DFT results

the aqueous reaction HCl + Sc(OH)2(OSc(OH)2(H2O))(H2O) → ScCl(OH)2(H2O) + Sc(OH)3(H2O), undissociated molecules at 1 mol/L in pure water, no explicit solvent by ωB97M-V/SMD//B3LYP-D4 (remark: checked against only a few measurements) => Gibbs free energy change for the reaction at 25 °C -35.3 kJ mol⁻¹, E$_{el}$(products) − E$_{el}$(reactants) -23.8 kJ mol⁻¹